Computed values

Crystal	Space group	Functional	Density of states within about 0.4 eV of the Fermi energy [states/eV per atom]
In3AuCa3SiGe	No. 174	optB86b-vdW	0.242